First-principles data

1. Ac2Cd3Al5 [P-4m2]: DFT (r2SCAN) formation energy -0.4 eV/atom